Simulation summary

Q: What does MACE-MPA-0 (machine-learned potential) give for Ga2AlAsSb2 (space group Imm2)?
A: The θD from the mean sound velocity is 258.9 K.

Task: estimate the AM05 result for cubic ordered Rb₀.₇₅Na₀.₂₅F (space group Pm3̄m, no. 221).
Answer: θD from the mean sound velocity 245.8 K

Task: estimate the SevenNet-l3i5 (machine-learned potential) result for cubic ordered Cs₀.₇₅K₀.₂₅Br (space group Im3̄m, no. 229).
Answer: θD from the mean sound velocity 123.7 K

Task: estimate the MACE-MPA-0 (machine-learned potential) result for monoclinic Ga1 In3 N6 Sc2 (space group Cm, no. 8).
Answer: θD from the mean sound velocity 403.3 K

Q: What does PET-OMAD-S (machine-learned potential) give for TiNbC2 (space group P2/m)?
A: The θD from the mean sound velocity is 732.8 K.

Task: estimate the EAM (force field) result for L12 CuNi₃.
Answer: θD from the mean sound velocity 432.7 K

Task: estimate the DFT (r2SCAN) result for CuAu-ordered AlGaN2 (space group P-4m2).
Answer: θD from the mean sound velocity 745.5 K

Q: What does DFT (r2SCAN) give for tetragonal Pb1 S2 Sn1 (space group P4/mmm, no. 123)?
A: The θD from the mean sound velocity is 252.2 K.

Q: What does SevenNet-l3i5 (machine-learned potential) give for cubic Ba1 O6 Sr1 Ti1 Zr1 (space group F4̄3m, no. 216)?
A: The θD from the mean sound velocity is 525.7 K.

Q: What does SevenNet-0 (machine-learned potential) give for orthorhombic Ge1 O8 Si1 Sn1 Zr1 (space group Pmmm, no. 47)?
A: The θD from the mean sound velocity is 624.6 K.

Q: What does DFT (LDA) give for rhombohedral F6 Ga1 Sc1 (space group R3̄, no. 148)?
A: The θD from the mean sound velocity is 419.9 K.

Task: estimate the MACE-MPA-0 (machine-learned potential) result for YScInAlO6 (space group R3).
Answer: θD from the mean sound velocity 546.2 K

Q: What does PET-OMAD-S (machine-learned potential) give for tetragonal Ba2 Bi1 Ca1 N1 (space group P4/mmm, no. 123)?
A: The θD from the mean sound velocity is 238.7 K.

Q: What does PET-OMAD-S (machine-learned potential) give for hexagonal Ge2 Pt6 Si1 (space group P6̄, no. 174)?
A: The θD from the mean sound velocity is 196.9 K.

Q: What does DFT-PBEsol give for orthorhombic Ag2 Cs1 I3 (space group Cmcm, no. 63)?
A: The θD from the mean sound velocity is 99.57 K.

Task: estimate the DFT-PBE result for Li2TaSbO6 (space group R-3).
Answer: θD from the mean sound velocity 601.6 K